Crystal  System  Theory  Remark  ⁶⁷Zn quadrupole coupling constant (C_Q) [MHz]  ηQ
amorphous InGaZnO₄  Zn atom (bonded to 4 O; 3.71 Å from the defect) at interstitial H (charge -1; as H on metal; nearest metals In at 1.9 Å, In at 2.0 Å, Zn at 3.3 Å, Zn at 3.3 Å and Ga at 3.3 Å)  r²SCAN  such values missed their lab check; a learned potential made the glass; usually not the lowest form at this charge  -20.6  0.83